With MACE-MPA-0 (machine-learned potential), we obtain for B$_{3}$O$_{6}$Sc [C2] a bulk modulus of 91 GPa.